Computed values

PbLa2O4 (R-3m) / r2SCAN+U / G: 43 GPa / modulus of elasticity: 114 GPa
(201) Ba3HfSn2O9 surface (P4/mmm, No. 123) / DFT (r2SCAN) (remark: may be polar) / surface energy per unit area: 1.4 J m⁻²
(110) double perovskite Ba2NiMoO6 surface (Fm-3m, No. 225) / r2SCAN+U / ionisation energy: 5.7 eV
(0001) Co3Ni5 surface (P-6m2, No. 187), slab: large / DFT (r2SCAN) / H2O adsorption energy (r2SCAN): -0.53 eV / NH3 adsorption energy (r2SCAN): -0.93 eV / r2SCAN adsorption energy difference (H2O minus NH3): 0.40 eV
(001) ScRu2Al2 surface (I4/mmm, No. 139), sites: 2 / the study of adsorption in the RPA (on RPBE's orbitals and structures) / RPA energy of CO bound to a single surface atom minus that at its lowest-energy other site: -0.49 eV
Tc3Ge2As (Pnma, No. 62) / r2SCAN+rVV10 / mass density: 9.45 g cm⁻³ / E_coh per atom: 5.35 eV/atom / electronic density of states at the Fermi level N(EF): 0.787 per eV per atom
Han purple (BaCuSi2O6) (I4/mmm, No. 139) / r2SCAN+U / total magnetic moment per atom: 0.0 Bohr magnetons per atom
La4NiCd (F-43m) / DFT (r2SCAN) / bulk modulus B0: 44 GPa